Simulation summary

[DFT (PBEsol)] V8GaC4 in P6_3/mmc, no. 194: line resistivity at 8 nm linewidth and 300 K (square cross-section) = 44.3 μΩ-cm